First-principles data

| Formula | Space group | System | Method | Remark | Result |
|---|---|---|---|---|---|
| adsorbate-free Mo(110) | - | C atom (in C6H5CoO; bonded to O and Co, and to 3 Mo of the surface) of the adsorbed product of the step CoCp(CO)2 → Co(C5H5)(CO)* + CO*, at a coverage of 0.89/nm² | r2SCAN ΔSCF on r2SCAN+rVV10 geometries | not checked against measurements; the product may have lower forms | XPS chemical shift of C 1s from C bonded to O and Co in gas-phase cyclopentadienylcobalt dicarbonyl, with the work function of the surface before adsorption added -3.80 eV; initial-state part of the C 1s shift (relative to C bonded to O and Co in gaseous CoCp(CO)2, after adding the adsorbate-free surface's work function) -0.13 eV; final-state (screening) part of the C 1s shift (relative to C bonded to O and Co in gaseous CoCp(CO)2, after adding the adsorbate-free surface's work function) -3.67 eV |
| fully H-covered Si(111) (one terminal H per top Si) | - | C atom (in CHF2; bonded to H and 2 F, and to Si of the surface) of reacted CF2 (turned into CHF2 (with H from the slab, on Si)), at a coverage of 0.87/nm² | HSE06 ΔSCF on r2SCAN+rVV10 geometries | not checked against measurements; other products may be lower | ΔBE(C 1s) vs. gas-phase CF2 (reference C bonded to 2 F) -5.39 eV |
| TiSi2(001) (Strukturbericht C54, clean surface) | - | C atom (in C4H10Ga; bonded to 2 H, C and Ga, and to Ti of the surface) of reacted GaEt3 (split into C4H10Ga (on Si and Ti) and C2H5 (on Si and Ti)), at a coverage of 0.64/nm² | RPBE ΔSCF on r2SCAN+rVV10 geometries | not checked against measurements; the thin slab distorts; the surface is metastable, as it has a lower form; other products may be lower | core-level C 1s binding-energy shift (relative to C bonded to 2 H, C and Ga in gaseous GaEt3, after adding the adsorbate-free surface's work function) -1.20 eV |
| bare amorphous InGaZnO4 | - | C atom (in C2H5Zn; bonded to 3 H and C) of reacted ZnEt2 (split into C2H5Zn (on O) and C2H5 (on In)), coverage 0.86 per nm² | PBEsol ΔSCF on r2SCAN+rVV10 geometries | not checked against measurements; one small patch, and a learned potential made the glass; other products may be lower | core-level C 1s binding-energy shift (relative to C bonded to 3 H and C in gaseous ZnEt2) -0.80 eV |
| bare Pt(111) | - | C atom (in C9H9O3Ru; bonded to O and Ru, and to Pt of the surface; one of 2 alike) of the adsorbed product of the step Ru(dmbd)(CO)3 → C9H9O3Ru* + H* (Ru(dmbd)(CO)3 dissociates at a C-H bond of one of the diene's methyls; dmbd = 2,3-dimethylbutadiene), coverage 0.94 per nm² | r2SCAN ΔSCF on r2SCAN+rVV10 geometries | not checked against measurements; the program warned about the relaxation's electronic state; the product may have lower forms | shift in carbon 1s binding energy, after adding the work function of the surface without adsorbates, from that of carbon bonded to oxygen and ruthenium in Ru(dmbd)(CO)3 vapor -1.45 eV; initial-state part of the C 1s shift (relative to C bonded to O and Ru in gaseous Ru(dmbd)(CO)3, after adding the adsorbate-free surface's work function) 1.26 eV; final-state (screening) part of the C 1s shift (relative to C bonded to O and Ru in gaseous Ru(dmbd)(CO)3, after adding the adsorbate-free surface's work function) -2.71 eV |
| p(2×2) asymmetric-dimer reconstruction of clean Ge(100) | - | C atom (in C2H6In; bonded to 3 H and In; one of 2 alike) of reacted InMe3 (split into C2H6In (on Ge) and CH3 (on Ge)), at a coverage of 0.78/nm² | r2SCAN ΔSCF on r2SCAN+rVV10 geometries | not checked against measurements; other products may be lower | C 1s BE shift relative to C coordinated to 3 H and one In in trimethylindium (TMI) vapor -0.88 eV; initial-state part of the C 1s shift (relative to C bonded to 3 H and In in gaseous InMe3) 0.90 eV; final-state (screening) part of the C 1s shift (relative to C bonded to 3 H and In in gaseous InMe3) -1.78 eV |
| (101)-oriented α-cristobalite SiO2 with a single-silanol surface concentration of 4.9 × 10¹⁴ cm⁻² | - | C atom (in C9H24N3Zr; bonded to 3 H and N; 3.9 Å above the adsorbate-free surface's top heavy atom; one of 2 alike) of the adsorbed product of the step O-H* + Zr(NEtMe)4 → O-Zr(NEtMe)3* + HNEtMe, at a coverage of 0.61/nm² | r2SCAN ΔSCF on r2SCAN+rVV10 geometries | not checked against measurements; the product may have lower forms | C 1s binding energy shift relative to C bonded to 3 H and N in gas-phase TEMAZ -0.06 eV; initial-state part of the C 1s shift (relative to C bonded to 3 H and N in gaseous Zr(NEtMe)4) 0.37 eV; final-state (screening) part of the C 1s shift (relative to C bonded to 3 H and N in gaseous Zr(NEtMe)4) -0.43 eV |
| clean m-HfO2(-111) | - | C atom (bonded to 2 H, N and C; one of 3 alike) of intact adsorbed Hf(NEtMe)4, at a coverage of 0.76/nm² | r2SCAN ΔSCF on r2SCAN+rVV10 geometries | not checked against measurements | C 1s BE shift from C with 2 H, N and C as bonded neighbors in TEMAH vapor -0.33 eV; initial-state part of the C 1s shift (relative to C bonded to 2 H, N and C in gaseous Hf(NEtMe)4) 0.61 eV; final-state (screening) part of the C 1s shift (relative to C bonded to 2 H, N and C in gaseous Hf(NEtMe)4) -0.94 eV |
| bare NiAl (110) substrate | - | C atom (bonded to O, and to Ni of the surface) of intact adsorbed CO, at a coverage of 1.08/nm² | PBEsol ΔSCF on r2SCAN+rVV10 geometries | not checked against measurements | ΔBE(C 1s) vs. C bonded to O in CO(g) (adsorbate-free surface work function Φ added) -5.37 eV |
| alpha-Al2O3 | R-3c, No. 167 | carbon–fluorine defect pair (CAl–FO), charge 0, atom: C with 3 O at 1.49 to 1.52 Å and 1 Al at 2.11 Å, part of the defect | HSE06 ΔSCF on r2SCAN geometries | such values missed their lab check | C 1s core-level shift with respect to C_Al in the +1 charge state -4.55 eV |
| bare β-Si3N4(0001) | - | C atom (in C5H7O2; bonded to H and 2 C, and to Si of the surface) of reacted acetylacetone (enol) (split into C5H7O2 (on N and Si) and H (on N)), coverage 0.67 per nm² | PBEsol ΔSCF on r2SCAN+rVV10 geometries | not checked against measurements; the surface is metastable, as it has a lower form; other products may be lower | C 1s XPS chemical shift vs. C bonded to H and 2 C in the free acetylacetone (Hacac) molecule -0.26 eV |
| Ru(0001), with a quarter layer of O in hcp hollows (2×2) | - | C atom (bonded to 3 H and Si; one of 3 alike) of intact adsorbed SiHMe3, coverage 0.99 per nm² | RPBE ΔSCF on r2SCAN+rVV10 geometries | not checked against measurements; at best metastable, as a reacted form is lower | core-level C 1s binding-energy shift (relative to C bonded to 3 H and Si in gaseous SiHMe3, after adding the adsorbate-free surface's work function) -0.67 eV |